According to rev-vdW-DF2, an ordered monolayer of the phosphonic acid C12H24F3O3P (R-PO(OH)2 → RPO3H* + ½ H2, R = 12,12,12-trifluorododecyl) on (111) face of bare silver (remark: not checked against measurements; a small difference, which magnifies errors) has a reaction energy per added molecule (on going from 3.47 to 3.97 per nm², negative if favourable) of -2.6 eV and a reaction energy per added molecule (on going from 3.97 to 4.63 per nm², negative if favourable) of -1.5 eV.

According to optB88-vdW on rev-vdW-DF2 geometries, an ordered monolayer of the carboxylic acid C9H18O2 (R-COOH → RCOO* + H*, R = octyl, H* on a surface anion) on bare β-Ga2O3(010) (remark: not checked against measurements; the uncoated surface has a lower, rebuilt form; a small difference, which magnifies errors) has a reaction energy per added molecule (on going from 1.46 to 2.91 per nm², negative if favourable) of -2.7 eV and a reaction energy per added molecule (on going from 2.91 to 4.37 per nm², negative if favourable) of -3.0 eV.